DFT results

## monoclinic Ge7C (C2/m, no. 12), (001) in-plane biaxial strain of +0.75%
LDA results
average DOS within approximately ±0.4 eV of the Fermi level: 0.098 states/eV per atom
strain-induced change in total energy: 1.353 meV atom⁻¹
direction-averaged in-plane stress σ_ip (positive for tension): 1.371 GPa

## orthorhombic TaNbW2Se8 (Pmm2, no. 25), (010) in-plane biaxial strain of -1.2%
SCAN results
average DOS within approximately ±0.4 eV of the Fermi level: 0.340 states/eV per atom

## orthorhombic Sr2Cu3InO7 (Pmmm, no. 47), under 8 GPa
PBEsol+D3(BJ)+U results
average DOS within approximately ±0.4 eV of the Fermi level: 0.237 states/eV per atom

## TiPt7Si5Ge3 (Pm)
PBE results
average DOS within approximately ±0.4 eV of the Fermi level: 0.396 states/eV per atom

## orthorhombic Ba2LaAg3O7 (Pmmm, no. 47)
PBEsol results
average DOS within approximately ±0.4 eV of the Fermi level: 0.233 states/eV per atom

## trigonal TiMoS3Se (P3m1, no. 156), (0001) in-plane biaxial strain of +1.5%
LDA results
average DOS within approximately ±0.4 eV of the Fermi level: 0.310 states/eV per atom

## hexagonal pentatantalum trisilicide, (0001) in-plane biaxial strain of -1%
PBEsol results
average DOS within approximately ±0.4 eV of the Fermi level: 0.607 states/eV per atom

## monoclinic Sr3CdFe2O6 (C2/m, no. 12), (100) in-plane biaxial strain of +1.6%
PBEsol results
average DOS within approximately ±0.4 eV of the Fermi level: 0.322 states/eV per atom
electron spin polarization in an energy window around E_F: -54.24 %
largest single-site spin moment (m_max): 2.816 μ_B

## SnPb5C4Ge2 (P3m1), at 1 GPa
PBEsol results
average DOS within approximately ±0.4 eV of the Fermi level: 0.243 states/eV per atom

## PbNbCSn (P3m1)
PBE results
average DOS within approximately ±0.4 eV of the Fermi level: 0.521 states/eV per atom

## Nb2WTiO8 (Pm)
PBE results
average DOS within approximately ±0.4 eV of the Fermi level: 0.492 states/eV per atom

## trigonal Ga5Al5C6As2 (P3m1, no. 156)
PBEsol results
average DOS within approximately ±0.4 eV of the Fermi level: 0.118 states/eV per atom

## TeSe3 (P4/mmm)
r2SCAN results
average DOS within approximately ±0.4 eV of the Fermi level: 0.551 states/eV per atom
energy relative to the Cmmm ordering: 48.18 meV atom⁻¹

## orthorhombic RuCo2PdSi8 (Pmmm, no. 47), under 16 GPa
r2SCAN results
average DOS within approximately ±0.4 eV of the Fermi level: 0.246 states/eV per atom

## orthorhombic Ru3Cu2NiAl6 (Cmmm, no. 65)
PBEsol results
average DOS within approximately ±0.4 eV of the Fermi level: 0.300 states/eV per atom

## monoclinic HfTaSi2O8 (C2/m, no. 12), (100) in-plane biaxial strain of -2.25%
vdW-DF-C09 results
remark: doubtful
average DOS within approximately ±0.4 eV of the Fermi level: 0.078 states/eV per atom

## tetragonal ScCd2 (I41/amd, no. 141), same cell size and shape as ScZn2
revPBE results
average DOS within approximately ±0.4 eV of the Fermi level: 0.688 states/eV per atom

## trigonal BiGa3Al2N6 (P3m1, no. 156)
SCAN results
remark: doubtful
average DOS within approximately ±0.4 eV of the Fermi level: 0.224 states/eV per atom

## hexagonal Mg14AgSb (P-6m2, no. 187)
TPSS results
average DOS within approximately ±0.4 eV of the Fermi level: 0.382 states/eV per atom

## monoclinic Ni2TeCS2 (P21, no. 4), (001) in-plane biaxial strain of +0.5%
PBE results
average DOS within approximately ±0.4 eV of the Fermi level: 0.555 states/eV per atom
strain-induced change in total energy: 0.304 meV atom⁻¹
direction-averaged in-plane stress σ_ip (positive for tension): 0.690 GPa

## Ti3Mo5CN7 (Cm), +3.6% biaxial strain in the (010) plane
PBE results
average DOS within approximately ±0.4 eV of the Fermi level: 0.393 states/eV per atom
strain-induced change in total energy: 51.16 meV atom⁻¹
direction-averaged in-plane stress σ_ip (positive for tension): 22.03 GPa

## tetragonal MoRe2O9 (P4/mmm, no. 123), biaxially strained by +2% in the (100) plane, cell otherwise fixed
PBEsol results
remark: doubtful
average DOS within approximately ±0.4 eV of the Fermi level: 0.181 states/eV per atom
strain-induced change in total energy: 20.30 meV atom⁻¹

## orthorhombic Cd3Sn5O8 (Fmm2, no. 42)
PBE results
average DOS within approximately ±0.4 eV of the Fermi level: 0.145 states/eV per atom

## TiMo3S4Se4 (Pmm2), +3% biaxial strain in the (010) plane
r2SCAN results
remark: doubtful: the average over energy may be far from the value at the Fermi level itself, and can even change the other way
average DOS within approximately ±0.4 eV of the Fermi level: 0.304 states/eV per atom

## trigonal ordered W0.5Mo0.5B2 (P-3m1, no. 164), (0001) in-plane biaxial strain of +1.2%
PBEsol results
average DOS within approximately ±0.4 eV of the Fermi level: 0.283 states/eV per atom
strain-induced change in total energy: 5.291 meV atom⁻¹
direction-averaged in-plane stress σ_ip (positive for tension): 7.714 GPa

## trigonal SnW2MoS8 (P3m1, no. 156), -3% [11-20] uniaxial strain
LDA (VWN) results
average DOS within approximately ±0.4 eV of the Fermi level: 0.094 states/eV per atom

## hexagonal TiMo3S8 (P-6m2, no. 187)
PBE results
average DOS within approximately ±0.4 eV of the Fermi level: 0.126 states/eV per atom

## monoclinic HfRuTi2O8 (C2/m, no. 12)
TPSS results
average DOS within approximately ±0.4 eV of the Fermi level: 0.387 states/eV per atom
electron spin polarization in an energy window around E_F: -13.77 %
largest single-site spin moment (m_max): 0.339 μ_B

## monoclinic ordered Ta0.25Nb0.75S2 (P2/m, no. 10), (001) in-plane biaxial strain of +2%
PBE+D3(BJ) results
average DOS within approximately ±0.4 eV of the Fermi level: 0.517 states/eV per atom
strain-induced change in total energy: 8.305 meV atom⁻¹
direction-averaged in-plane stress σ_ip (positive for tension): 3.562 GPa

## trigonal Au2In6Sn (P-3m1, no. 164)
PBE+D3(BJ) results
average DOS within approximately ±0.4 eV of the Fermi level: 0.325 states/eV per atom

## thiospinel CuTi2S4 (Fd-3m, no. 227), biaxially strained by +2% in the (001) plane, cell otherwise fixed
PBE results
remark: doubtful
average DOS within approximately ±0.4 eV of the Fermi level: 0.500 states/eV per atom

## hexagonal ordered W0.375Mo0.625N (P-6m2, no. 187), (0001) in-plane biaxial strain of -2.25%
r2SCAN results
average DOS within approximately ±0.4 eV of the Fermi level: 0.359 states/eV per atom
strain-induced change in total energy: 26.37 meV atom⁻¹
direction-averaged in-plane stress σ_ip (positive for tension): -19.11 GPa